Calculated properties

compound & case & functional & remark & transition-state energy relative to the separately adsorbed reactants [eV] \\
\hline
*CH$_3$CC + *O → *CH$_2$CC + *OH on Mo(321) & - & RPBE//rev-vdW-DF2 & - & 1.48 \\
elementary step cyclo[C(CH$_2$)CCCCHCH]* + O* -> cyclo[C(CH)CCCCHCH]* + OH* on the Ru(10-15) surface & - & RPBE//rev-vdW-DF2 & - & 1.61 \\
reaction Rh(cod)(Cp)* + O* → Rh(cyclo[CCHCHCHCH])(cod)* + OH* on Rh(111) precovered with 7.6 O per nm² & 1.57 nm² cell, cod: 1,5-cyclooctadiene & r²SCAN+rVV10//rev-vdW-DF2 & the same calculation in rev-vdW-DF2 missed its lab check on clean surfaces' barriers; the layer rearranges into a higher form than its reference, and a lower one may exist; the search may have missed a lower arrangement of the layer; the slab's lower magnetic state isn't used & 0.54 \\
*CH$_3$CHC(O)CHCCC + *O → *CH$_2$CHC(O)CHCCC + *OH on Ir(211) & - & r²SCAN+rVV10//rev-vdW-DF2 & the same calculation in rev-vdW-DF2 missed its lab check & 2.09 \\